{"formula": "NbW2Mo4", "sg": "Fmmm", "case": "(100) surface, 6.3 Å film", "xc": "r2SCAN meta-GGA", "surface energy σ [J m⁻²]": 3.62}
{"formula": "W3SeS4Te", "sg": "Cm", "xc": "GFN1-xTB (tight binding)", "remark": "doubtful: it relaxed to a cell whose proportions differ from the given one's by over 8%", "volume [A^3/atom]": 17.7}
{"formula": "Hf2TiCrC4", "sg": "C2/m", "case": "(010) surface, 6.3 Å film", "xc": "r2SCAN meta-GGA", "DOS within ~0.2 eV of EF [states/eV per atom]": 0.375, "spin polarization P close to the Fermi level [%]": 8.34, "maximum local spin moment [μ_B]": 1.517}
{"formula": "HfWZn4", "sg": "F-43m", "case": "neutral Hf-on-Zn antisite, 24-atom cell", "xc": "r2SCAN meta-GGA", "mean outward NN displacement Δr around the defect [Å]": 0.094, "largest displacement magnitude among host-lattice atoms [Å]": 0.112}
{"formula": "Mg2Mo3O8", "sg": "P63mc", "case": "Zn substituting for Mo, 1 in 6", "xc": "r2SCAN meta-GGA", "remark": "doubtful: a label or description may not fit the structure that was computed", "cell parameter a [Å]": 5.846, "unit-cell edge length c [Å]": 10.05, "⟨dNN⟩ (dopant site, 6-fold coordination) [Å]": 2.082, "per-atom volume change ΔV/V0 [%]": -0.221}
{"formula": "Pb6Se2SnTe5", "sg": "#107", "xc": "HSE06 hybrid DFT", "theoretical widest gap in the density of states around EF [eV]": 0.856, "theoretical energy gap between occupied and unoccupied states [eV]": 0.856}
{"formula": "SrLa2SnO6", "sg": "P21/c", "case": "(001) surface, 6.0 Å film", "xc": "HSE06 hybrid DFT", "theoretical band gap [eV]": 3.79}
{"formula": "Ti2Cr2C3", "sg": "C2/m", "xc": "SevenNet-0 (machine-learned potential)", "lowest Γ-point phonon frequency excluding acoustic modes (imaginary reported as negative) [cm^-1]": 165.9}
{"formula": "ordered Li2S0.5Se0.5", "sg": "#123", "xc": "HSE06 hybrid DFT", "theoretical direct band gap [eV]": 4.009}
{"formula": "CaIrO6Sr3", "sg": "#167", "case": "substitutional chlorine on the oxygen site, 1 in every 24 substituted", "xc": "r2SCAN+D3(BJ)", "remark": "doubtful: it includes the strain energy of another functional's geometry", "substitution energy [eV]": 1.49}
{"formula": "FeCoPd2P2", "sg": "P-4m2", "case": "Ag substituting for Pd, 1 in 8", "xc": "PET-MAD-S 1.6 (machine-learned potential)", "substitution energy [eV]": 1.27}
{"formula": "α-gallium oxide", "case": "(11-20) facet, 7.5 Å thick film", "xc": "DFT-LDA", "theoretical direct band gap [eV]": 1.582, "experimental value": "bulk Ga2O3 (α (corundum), R-3c): smallest direct gap 5.3 eV"}
{"formula": "AuBaGa2", "sg": "#63", "xc": "DFT (PBEsol)", "remark": "without LO-TO splitting", "highest phonon wavenumber at q = 0 (without LO–TO splitting) [cm^-1]": 180}
{"formula": "V4C3", "sg": "Cmmm", "case": "neutral H interstitial, 28-atom cell, C-rich", "xc": "r2SCAN meta-GGA", "E_f [eV]": -0.50}
{"formula": "CMo2Si2Y", "sg": "#123", "case": "neutral vacancy on the yttrium sublattice, 48 atoms per supercell", "xc": "HSE06 hybrid DFT", "DOS within ~0.4 eV of EF [states/eV per atom]": 0.341}
{"formula": "Ti3Cu2Al", "sg": "P4/mmm", "case": "neutral Al vacancy, 24-atom cell, from the pure elements", "xc": "TPSS", "remark": "doubtful: it includes the strain energy of another functional's geometry", "E_f [eV]": 3.50}
{"formula": "In2N6Sc3Y", "sg": "#156", "case": "substitutional oxygen on the nitrogen site (site 1 of 6), 1 in every 24 substituted", "xc": "HSE06 hybrid DFT", "remark": "doubtful: the k-mesh, or the interpolation on it, may be too coarse", "theoretical widest gap in the density of states around EF [eV]": 1.439}
{"formula": "CoFe2Mn2Ni11", "sg": "#47", "case": "substitutional copper on the iron site, 1 in every 4 substituted", "xc": "DFT (PBEsol)", "DOS within ~0.4 eV of EF [states/eV per atom]": 1.046, "spin polarization P close to the Fermi level [%]": -13.43, "net spin magnetization integrated over the cell [μ_B]": 36.56, "maximum local spin moment [μ_B]": 3.039}
{"formula": "CaGe2O5", "sg": "P-1", "case": "Mg substituting for Ca, 1 in 4", "xc": "PET-OMAD-S (machine-learned potential)", "substitution energy [eV]": 1.59}
{"formula": "AlK3O3", "sg": "#12", "case": "neutral vacancy on the oxygen sublattice (3-fold site), 28 atoms per supercell", "xc": "HSE06 hybrid DFT", "theoretical widest gap in the density of states around EF [eV]": 2.593, "theoretical energy gap between occupied and unoccupied states [eV]": 2.593}
{"formula": "1T-niobium ditelluride", "xc": "HSE06+D3(BJ)", "DOS within ~0.2 eV of EF [states/eV per atom]": 0.523, "Fermi-surface average of vF [10⁵ m/s]": 5.481}
{"formula": "SnGeSi6", "sg": "P3m1", "xc": "DFT (PBEsol)", "DOS within ~0.4 eV of EF [states/eV per atom]": 0.104}
{"formula": "K2HfH6", "sg": "P-62m", "xc": "PET-OMAD-S (machine-learned potential)", "lowest Γ-point phonon frequency excluding acoustic modes (imaginary reported as negative) [cm^-1]": 92.46}
{"formula": "Ni4Rh", "sg": "#139", "case": "(001) facet, 8.7 Å thick film", "xc": "DFT (PBEsol)", "surface energy σ [J m⁻²]": 2.64}
{"formula": "LaAgAl4Ge2", "sg": "R-3m", "xc": "DFT-LDA", "DOS within ~0.2 eV of EF [states/eV per atom]": 0.231}
{"formula": "α-quartz SiO2", "sg": "P3221", "case": "Pb substituting for Si, 1 in 9", "xc": "DFT-LDA", "theoretical energy gap between occupied and unoccupied states [eV]": 2.585}
{"formula": "4H-SiC", "sg": "P63mc", "case": "Rh substituting for Si (site 2 of 2), 1 in 16", "xc": "DFT (PBEsol)", "remark": "doubtful", "net spin magnetization integrated over the cell [μ_B]": 0.250, "maximum local spin moment [μ_B]": 0.084}
{"formula": "ordered Mg0.2Cd0.6Zn0.2Te", "sg": "#160", "xc": "DFT (PBEsol)", "CBM effective mass [mₑ]": 0.08}
{"formula": "GaIr4Y4", "sg": "#12", "case": "neutral native iridium interstitial, 27-atom supercell, referenced to the pure elements", "xc": "HSE06 hybrid DFT", "remark": "doubtful: it includes the strain energy of another functional's geometry", "E_f [eV]": 1.27}
{"formula": "GeNi3Si", "sg": "#187", "case": "(11-20) facet, 9.5 Å thick film", "xc": "HSE06 hybrid DFT", "theoretical band gap [eV]": 0.00}
{"formula": "AuSn2Sr", "sg": "#63", "case": "(001) facet, 4.6 Å thick film", "xc": "r2SCAN meta-GGA", "work function Φ [eV]": 3.89}
{"formula": "Ag2Co2Cu", "sg": "#160", "xc": "r2SCAN meta-GGA", "DOS within ~0.2 eV of EF [states/eV per atom]": 0.537, "spin polarization P close to the Fermi level [%]": -51.54, "maximum local spin moment [μ_B]": 2.067}